Calculated properties

Within rev-vdW-DF2, the band of the symmetric Ge-H stretch of GeH3 bonded to Si (one mode per cell) at the reacting site after the step GeH4(g) → GeH3* + H* (at the two atoms of one dimer (bare Si and bare Si)) on clean Si(001)-(2×1) surface (supercell cross-section 2.4 nm²) (remark: the product may have lower forms) is found to have a vibrational frequency in the harmonic approximation of 2032 1/cm. Within r²SCAN+rVV10, the band of the antisymmetric C-H stretch of CH3 bonded to N (the 2nd highest in wavenumber of 3 such; 4 modes per cell) at the reacting site after the step O-H* + Hf(NEtMe)4 → O-Hf(NEtMe)3* + HNEtMe on hydroxylated (101) face of α-cristobalite SiO2 with 4.9 OH nm⁻² present as single silanols (supercell cross-section 1.6 nm²) (remark: such values missed their lab check in r2SCAN+rVV10; the product may have lower forms) is found to have an intensity-weighted centroid of the harmonic frequencies of 3035 1/cm, a band position with Morse anharmonic correction of 2902 1/cm and a harmonic frequency of the deuterated isotopologue (D replacing H) of 2246 1/cm.